Computed values

Within HSE06 hybrid DFT, P on Si's site with added H near the interface of SiO2 on Si0.75Ge0.25(001) strained to Si (3.5 Å into the Si0.75Ge0.25 from interface 1) (remark: one site in one model; the passivant doesn't stay bonded at the defect; not checked against measurements) is found to have a binding energy of H in the p-type limit (E_F at the Si0.75Ge0.25 VBM, free-atom reference, positive if bound) of 1.07 eV, an energy released on binding a free H atom with the Fermi level in the middle of the Si0.75Ge0.25 band gap of 1.34 eV and a binding energy relative to an isolated H atom with the Fermi level at the conduction band minimum of Si0.75Ge0.25 (positive = bound) of 1.80 eV.